Simulation summary

UMnPt6 (P4/mmm), (201) surface by RPBE -> adsorption energy of atomic hydrogen at the GGA-RPBE level -0.39 eV, adsorption energy of atomic sulfur at the GGA-RPBE level -1.27 eV, RPBE adsorption energy difference E_ads(H) − E_ads(S) 0.88 eV